Computed values

At the vdW-DF-C09 level, the (101) surface of CaWO$_4$ (space group I4$_1$/a, tetragonal) (4.7-Å-thick slab) (remark: doubtful: it includes the strain energy of another functional's geometry) shows a surface energy of 0.83 J/m2.